Simulation summary

crystal & space group & system & theory & result \\
\hline
AlV2O4 & I41/amd & (110) surface, ending in half a plane of Al over V2O4 & r2SCAN & surface energy 1.91 J/m2 \\
2H-tungsten diselenide & - & Se-on-W antisite defect & r²SCAN+rVV10 with HSE06 band edges & unpaired electrons (charge 0) 0.00; unpaired electrons (charge -1) 1; unpaired electrons (charge -2) 0.00 \\